At the HSE06 on r²SCAN+rVV10 geometries level, polar orthorhombic (Pca21) HfO2 ((101) film at -1% biaxial strain, uniform polarization reversal with oxygen crossing the cation planes, through Pbcm) (remark: not checked against measurements) shows an energy barrier for polarization reversal of 187.6 meV per formula unit.
According to LDA, Mg-doped wurtzite ZnO with Mg on 16.7% of cation sites ((0001) film at +2% biaxial strain, one quasi-random Zn40Mg8O48 cell, lowest unconstrained path found for polarization reversal in 48 formula units) (remark: not checked against measurements) has an energy barrier for polarization reversal of 55.3 meV per formula unit.